First-principles data

Within rev-vdW-DF2 + harmonic transition-state theory, P diffusion toward the bulk at the Rh(111) surface (1.8 P atoms/nm², from its most stable site on the surface to that 2.15 to 4.3 Å deep) (remark: not checked against measurements; the saddle leads to a state with a displaced host atom) is found to have a log10 of the rate constant in s⁻¹ (200 °C) of -28.4, a log10 of the rate constant in s⁻¹ (300 °C) of -21.3 and a log10 of the rate constant in s⁻¹ (400 °C) of -16.2. outward hopping of H atoms at the RuAl(110) surface with Al/Ru termination (the most weakly bound atom of an adsorbed layer of 10.5 H atoms/nm² (8 per cell), with the others left on the surface, from its most stable site up to 2.15 Å deep to that on the surface, no tunneling) was studied in RPBE + harmonic transition-state theory on rescaled rev-vdW-DF2 geometries and vibrations (remark: not checked against measurements), where its log10 of the rate constant in s⁻¹ (200 °C) equals 13.0, its log10 of the rate constant in s⁻¹ (300 °C) equals 13.1 and its log10 of the rate constant in s⁻¹ (400 °C) equals 13.1.